DFT results

- ditantalum nitride [P-31m], Be substitutional on N (Be_N), the lowest of the inequivalent sites: r2SCAN meta-GGA Bader charge of Be 0.41 e, magnetic moment of Be 0 μB, relaxation volume 5.8 Å³, shortest Be-Ta distance 2.24 Å
- rutile tin dioxide [P4_2/mnm], Pd substitutional on Sn (Pd_Sn), charge -1, spin 1/2, about C2h symmetry, nucleus: Sn with 6 O at 2.05 to 2.09 Å, 3.68 Å from the atom with the most spin, mean of 2 alike: HSE06 hybrid DFT net spin on the atom (in its Voronoi cell) 0.001 electrons